According to r²SCAN with HSE06 band edges, S on the O site in B-tantala [C2/c, #15] (on the 4e site with 2 Ta neighbours at a mean 1.91 Å, in the growth that favours it most, with chemical potentials relative to the elements of -0.18 eV for S and -3.04 eV for O) (remark: the defect may not keep this charge in a larger cell; not checked against measurements) has a defect formation energy at the valence band maximum (q = -1) of 6.05 eV and a defect formation energy at the valence band maximum (q = -2) of 10.94 eV.

At the r²SCAN with HSE06 band edges level, interstitial As in α-Al2O3 [R-3c] (in the growth that favours it most, with chemical potentials relative to the elements of 0 eV for As) (remark: a lower state may be missing; not checked against measurements) shows a defect formation energy at the valence band maximum (q = +2) of 2.77 eV, a defect formation energy at the valence band maximum (q = +1) of 6.46 eV, a defect formation energy at the valence band maximum (q = -1) of 18.07 eV and a defect formation energy at the valence band maximum (q = -2) of 24.53 eV.

According to r²SCAN with HSE06 band edges, Pb on the C site in 4H-silicon carbide (on the 2b site with 4 Si neighbours at a mean 1.88 Å, in the growth that favours it most, with chemical potentials relative to the elements of 0 eV for Pb and -0.59 eV for C) (remark: not converged with the cell's size; the defect may not keep this charge in a larger cell; an unsure finite-size correction; not checked against measurements) has a defect formation energy at the valence band maximum (q = +5) of 7.45 eV and a defect formation energy at the valence band maximum (q = +4) of 6.87 eV.

At the r²SCAN+rVV10 with HSE06 band edges level, C on the Sb site in antimonselite (antimony triselenide) (on the 4c site with 5 Se neighbours at a mean 2.84 Å, in the growth that favours it most, with chemical potentials relative to the elements of 0 eV for C and -0.71 eV for Sb) (remark: not checked against measurements) shows a defect formation energy at the valence band maximum (q = +1) of 2.26 eV, a defect formation energy at the valence band maximum (q = 0) of 3.22 eV, a defect formation energy at the valence band maximum (q = -1) of 4.49 eV and a ΔHf (EF = E_VBM + Eg/2) of 2.97 eV.

According to r²SCAN with HSE06 band edges, As on the N site in wurtzite indium(III) nitride [P6_3mc, #186] (with chemical potentials relative to the elements of -0.78 eV for As and -0.2 eV for N) (remark: an unsure finite-size correction; not converged with the cell's size; not checked against measurements) has a defect formation energy at the valence band maximum (q = +1) of 1.36 eV and a ΔHf (EF = E_VBM + Eg/2) of 1.70 eV.

At the r²SCAN+rVV10 with HSE06 band edges level, Al on the Zn site in cubic ZnTe (zinc telluride) [F-43m, #216] (in the growth that favours it most, with chemical potentials relative to the elements of 0 eV for Al and -0.14 eV for Zn) (remark: not checked against measurements) shows a defect formation energy at the valence band maximum (q = +1) of -0.89 eV, a defect formation energy at the valence band maximum (q = -1) of 3.55 eV and a ΔHf (EF = E_VBM + Eg/2) of 0.27 eV.

At the hybrid DFT (HSE06) level, N on the O site in monoclinic hafnia (on the 4e site with 3 Hf + 1 O neighbours at a mean 2.19 Å, with the pure elements as reservoirs) (remark: an unsure finite-size correction; not checked against measurements) shows a defect formation energy at the valence band maximum (q = +5) of -0.65 eV.

According to r²SCAN with HSE06 band edges, Ti on the In site in monoclinic ordered In0.125Al0.875N [Cm, #8] (an ordered alloy, with chemical potentials relative to the elements of -3.77 eV for Ti and 0 eV for In) (remark: not checked against measurements) has a defect formation energy at the valence band maximum (q = +1) of -2.32 eV and a ΔHf (EF = E_VBM + Eg/2) of -0.05 eV.

According to r²SCAN with HSE06 band edges + a polaron self-interaction correction, interstitial Zn in rhombohedral LN [R3c, #161] (in the growth that favours it most, with chemical potentials relative to the elements of 0 eV for Zn) (remark: a lower state may be missing; not checked against measurements) has a defect formation energy at the valence band maximum (q = +1) of -2.11 eV.

According to r²SCAN with HSE06 band edges, Gd on In's site in bixbyite In2O3 [Ia-3] (on the 24d site with 6 O neighbours at a mean 2.19 Å, in the growth that favours it most, with chemical potentials relative to the elements of -4.81 eV for Gd and -0.02 eV for In) (remark: the guest's 4f shell is frozen; not checked against measurements) has a defect formation energy at the valence band maximum (q = 0) of 0.49 eV and a ΔHf (EF = E_VBM + Eg/2) of 0.49 eV.

According to r²SCAN with HSE06 band edges, interstitial Ru in wurtzite ZnO [P63mc] (in the growth that favours it most, with chemical potentials relative to the elements of 0 eV for Ru) (remark: a lower state may be missing; an unsure finite-size correction; not checked against measurements) has a defect formation energy at the valence band maximum (q = +3) of 0.23 eV.

According to r²SCAN with HSE06 band edges, interstitial C in α-calcium fluoride (in the growth that favours it most, with chemical potentials relative to the elements of 0 eV for C) (remark: a lower state may be missing; the guest may have taken a host atom's site; an unsure finite-size correction; not checked against measurements) has a defect formation energy at the valence band maximum (q = +4) of -5.41 eV.